Computed values

Task: estimate the r2SCAN on HSE06 geometries result for a B-on-N antisite defect adjacent to Be replacing B (B_N–Be_B) in h-BN in No. 194 (at the measured lattice, charge 0, spin 1/2, about Cs symmetry, nucleus: N with 3 B at 1.41 to 1.46 Å, 2.66 Å from the atom with the most spin, mean of 2 alike).
Answer: net spin on the atom (in its Voronoi cell) 0.032 electrons

Q: What does RPBE give for Be at the Cu(111)/Ru(0001) coincidence interface (one solute atom per 0.72 nm², matched at 13:12 surface cells, rotated by 16.1°, Ru strained by -2.7% and -2.7%) (remark: the same calculation in r2SCAN missed its lab check; an idealized interface, with no sites tried inside the Ru; the conductor would break within itself first)?
A: The Rice-Wang change in the work of separation per solute atom (negative if embrittling) (solute on the Cu fracture surface) is 0.25 eV.

Task: estimate the r2SCAN with a full core hole result for an O atom (neighbours Ga at 1.90 Å (which has 4 O), Zn at 2.10 Å (4 O), In at 2.22 Å (5 O), In at 2.26 Å (6 O); 2.76 Å from the defect) at an O vacancy (charge +2; the missing O was bonded to 2 In, 1 Ga and 1 Zn; nearest metals Zn at 2.2 Å, In at 2.3 Å, In at 2.3 Å, Ga at 2.9 Å and Ga at 3.2 Å) in amorphous InGaZnO_x (In/Ga/Zn molar ratio 1/3/2) (remark: such values missed their lab check; a learned potential made the glass).
Answer: shift of the onset of the O K-edge absorption (relative to the same atom without the defect) -0.61 eV and shift of the centroid of the O K-edge absorption (relative to the same atom without the defect) -0.12 eV

Task: estimate the r2SCAN result for interstitial C (C_i) in GaAs (charge +1, C2v symmetry, local vibrational mode: the 2nd highest of 2).
Answer: share of the mode's kinetic energy (on the defect's C) 0.92, share of the mode's kinetic energy (on an As 1.92 Å from the defect's C, the higher in share of 2 such) 0.04, share of the mode's kinetic energy (on an As 1.92 Å from the defect's C, the lower in share of 2 such) 0.04 and angle of the motion from a ⟨110⟩ direction (for the defect's C) 3 degrees

Task: estimate the RPBE//rev-vdW-DF2 result for the reaction cyclo[C(CHCH)CHCHCHCH]* → CHCHCHCHCCHCH* on Ni/Si-terminated NiSi(010) (axes b < a < c).
Answer: activation barrier from the adsorbed reactant 1.09 eV

Q: What does harmonic transition-state theory on RPBE//rev-vdW-DF2 give for the reaction Ru(cod)(CO)2* → Ru(CO)2* + cod* on Ru(0001) (cod: 1,5-cyclooctadiene) (remark: a ligand is bound by another atom than usual; a much lower path may exist; DFT didn't follow the whole path; the saddle is mainly another motion than the bond's breaking)?
A: The log10 of the backward rate constant in s⁻¹ (300 °C, per site at unit coverages) is 1.3.

Task: estimate the HSE06 on r2SCAN geometries result for a Zn atom (bonded to 4 O; 2.02 Å from the defect) at an O vacancy holding one H (charge +1; as H on metal; the missing O was bonded to 2 In and 2 Zn; nearest metals Zn at 2.0 Å, Zn at 2.0 Å, In at 2.2 Å, In at 2.9 Å and Zn at 3.2 Å) in amorphous In-Zn-O with In:Zn = 1:5 (remark: such values missed their lab check; a learned potential made the glass).
Answer: quadrupole coupling C_Q of ⁶⁷Zn 32.1 MHz

Task: estimate the RPBE//rev-vdW-DF2 result for the reaction Pt(CH2CHCH2)2(g) → Pt(s) + 7/2 C(s) + 5/2 CH4(g) (remark: this method missed its lab check, putting depositions too far uphill).
Answer: electronic reaction energy -3.30 eV, reaction free energy with each gas at 1 bar (200 °C) -4.12 eV, reaction free energy with each gas at 1 bar (300 °C) -4.28 eV and reaction free energy with each gas at 1 bar (400 °C) -4.43 eV